Simulation summary

compound; symmetry; system; functional; remark; result
4H-CSi; -; fluorine at an interstitial site adjacent to a fluorine-on-carbon substitution (Fᵢ–F_{C}), most favourable atomic arrangement for each defect charge; DFT-r2SCAN; not checked against measurements; "lowest principal value of the force dipole tensor at defect charge q = 0 (positive when it dilates the crystal) 14.6 eV; intermediate principal elastic dipole component, charge 0 (sign convention: positive = expansive) 15.3 eV; largest eigenvalue of the defect force-dipole tensor at charge 0 (positive when the defect expands the lattice) 21.3 eV"
wurtzite AlN; P6₃mc, no. 186; hydrogen at an interstitial site (Hᵢ), most favourable atomic arrangement for each defect charge; DD-r2SCAN; not checked against measurements; "min eig(Pij), elastic dipole tensor, q = -1, EF − E_VBM = 0 (positive for expansion) 2.8 eV; intermediate principal double-force moment of the defect (elastic dipole, positive = expansive), charge -1, Fermi level at the top of the valence band 7.0 eV; largest eigenvalue of the defect force-dipole tensor at charge -1, with the Fermi level at the valence band edge (positive when the defect expands the lattice) 7.0 eV"
alpha-GaN; -; platinum at an interstitial site (Ptᵢ), most favourable atomic arrangement for each defect charge; DD-r2SCAN; not checked against measurements; "min eig(Pij), elastic dipole tensor, q = +1, EF − E_VBM = 0 (positive for expansion) 24.9 eV; intermediate principal double-force moment of the defect (elastic dipole, positive = expansive), charge +1, Fermi level at the top of the valence band 29.7 eV; largest eigenvalue of the defect force-dipole tensor at charge +1, with the Fermi level at the valence band edge (positive when the defect expands the lattice) 32.2 eV"
β-N₄Si₃; -; titanium at an interstitial site (Tiᵢ), most favourable atomic arrangement for each defect charge; DD-r2SCAN; "the supercell may bias an open shell's anisotropy; not checked against measurements"; "min eig(Pij), elastic dipole tensor, q = +1, EF − E_VBM = 0 (positive for expansion) 3.5 eV; intermediate principal double-force moment of the defect (elastic dipole, positive = expansive), charge +1, Fermi level at the top of the valence band 5.4 eV; largest eigenvalue of the defect force-dipole tensor at charge +1, with the Fermi level at the valence band edge (positive when the defect expands the lattice) 5.4 eV"
monoclinic HfO₂; P2₁/c, no. 14; fluorine at an interstitial site (Fᵢ), at the global minimum of its migration energy profile; DFT-r2SCAN; not checked against measurements; "min eig(Pij), elastic dipole tensor, q = -1, EF − E_VBM = 0 (positive for expansion) 1.5 eV; intermediate principal double-force moment of the defect (elastic dipole, positive = expansive), charge -1, Fermi level at the top of the valence band 4.6 eV; largest eigenvalue of the defect force-dipole tensor at charge -1, with the Fermi level at the valence band edge (positive when the defect expands the lattice) 7.4 eV"
rocksalt MgO; -; missing magnesium atom (v_{Mg}), most favourable atomic arrangement for each defect charge; DFT-HSE06; "the supercell may bias an open shell's anisotropy; not checked against measurements"; "min eig(Pij), elastic dipole tensor, q = -1, EF − E_VBM = 0 (positive for expansion) 1.9 eV; intermediate principal double-force moment of the defect (elastic dipole, positive = expansive), charge -1, Fermi level at the top of the valence band 3.6 eV; largest eigenvalue of the defect force-dipole tensor at charge -1, with the Fermi level at the valence band edge (positive when the defect expands the lattice) 3.6 eV"
diamond (C); -; oxygen at an interstitial site (Oᵢ), at the global minimum of its migration energy profile; DFT-PBEsol; the same calculation in r2SCAN missed its lab check; "lowest principal value of the force dipole tensor at defect charge q = 0 (positive when it dilates the crystal) 7.1 eV; intermediate principal elastic dipole component, charge 0 (sign convention: positive = expansive) 10.4 eV; largest eigenvalue of the defect force-dipole tensor at charge 0 (positive when the defect expands the lattice) 64.5 eV"
hexagonal close-packed Ru; -; substitutional tin (Sn_{Ru}); RPBE; the same calculation in PBEsol missed its lab check; "lowest principal value of the force dipole tensor (positive when it dilates the crystal) 10.2 eV; middle principal value of the elastic dipole tensor Pij (positive = expands the crystal) 10.2 eV; largest eigenvalue of the defect force-dipole tensor (positive when the defect expands the lattice) 15.2 eV"
BN; F-43m; C on N's site next to a vacancy of B, in its lowest form at each charge; DFT-HSE06; not checked against measurements; "min eig(Pij), elastic dipole tensor, q = -1, EF − E_VBM = 0 (positive for expansion) -3.5 eV; intermediate principal double-force moment of the defect (elastic dipole, positive = expansive), charge -1, Fermi level at the top of the valence band 8.0 eV; largest eigenvalue of the defect force-dipole tensor at charge -1, with the Fermi level at the valence band edge (positive when the defect expands the lattice) 15.0 eV"
A-La₂O₃; -; missing oxygen atom adjacent to an aluminum-on-lanthanum substitution (v_{O}–Al_{La}), most favourable atomic arrangement for each defect charge; DD-r2SCAN; not checked against measurements; "min eig(Pij), elastic dipole tensor, q = +2, EF − E_VBM = 0 (positive for expansion) -13.3 eV; intermediate principal double-force moment of the defect (elastic dipole, positive = expansive), charge +2, Fermi level at the top of the valence band -9.4 eV; largest eigenvalue of the defect force-dipole tensor at charge +2, with the Fermi level at the valence band edge (positive when the defect expands the lattice) 4.3 eV"
theta-CuAl2; I4/mcm; Ni on Cu's site; RPBE; not checked against measurements; "lowest principal value of the force dipole tensor (positive when it dilates the crystal) -2.0 eV; middle principal value of the elastic dipole tensor Pij (positive = expands the crystal) -1.7 eV; largest eigenvalue of the defect force-dipole tensor (positive when the defect expands the lattice) -1.7 eV"
zinc-blende SiGe; F-43m; interstitial O, an ordered alloy, in its lowest form at each charge; DD-r2SCAN; not checked against measurements; "lowest principal value of the force dipole tensor at defect charge q = 0 (positive when it dilates the crystal) 2.2 eV; intermediate principal elastic dipole component, charge 0 (sign convention: positive = expansive) 2.6 eV; largest eigenvalue of the defect force-dipole tensor at charge 0 (positive when the defect expands the lattice) 16.1 eV"
GaInO₄Zn; P2/m, no. 10; tungsten-on-indium substitution (W_{In}), no cation disorder, lowest-energy defect geometry at each charge; DFT-r2SCAN; "a doubtful state; not checked against measurements"; "min eig(Pij), elastic dipole tensor, q = +3, EF − E_VBM = 0 (positive for expansion) -4.1 eV; intermediate principal double-force moment of the defect (elastic dipole, positive = expansive), charge +3, Fermi level at the top of the valence band 7.0 eV; largest eigenvalue of the defect force-dipole tensor at charge +3, with the Fermi level at the valence band edge (positive when the defect expands the lattice) 21.4 eV"
diamond cubic Si; Fd-3m; Ga on Si's site next to Ga on Si's site, in its lowest form at each charge; DFT-HSE06; -; "lowest principal value of the force dipole tensor at defect charge q = 0 (positive when it dilates the crystal) -0.9 eV; intermediate principal elastic dipole component, charge 0 (sign convention: positive = expansive) 9.6 eV; largest eigenvalue of the defect force-dipole tensor at charge 0 (positive when the defect expands the lattice) 9.6 eV"
α-Al₂O₃; R3̄c, no. 167; nitrogen at an interstitial site (Nᵢ), at the global minimum of its migration energy profile; DFT-r2SCAN; "depends on the cell's size; not checked against measurements"; "min eig(Pij), elastic dipole tensor, q = +3, EF − E_VBM = 0 (positive for expansion) 2.6 eV; intermediate principal double-force moment of the defect (elastic dipole, positive = expansive), charge +3, Fermi level at the top of the valence band 2.6 eV; largest eigenvalue of the defect force-dipole tensor at charge +3, with the Fermi level at the valence band edge (positive when the defect expands the lattice) 47.4 eV"
alpha-quartz O₂Si; P3₂21, no. 154; chromium at an interstitial site (Crᵢ), at the global minimum of its migration energy profile; DFT-r2SCAN; "a rival form or path lies close; the supercell may bias an open shell's anisotropy; not checked against measurements"; "lowest principal value of the force dipole tensor at defect charge q = 0 (positive when it dilates the crystal) 0.1 eV; intermediate principal elastic dipole component, charge 0 (sign convention: positive = expansive) 2.6 eV; largest eigenvalue of the defect force-dipole tensor at charge 0 (positive when the defect expands the lattice) 17.7 eV"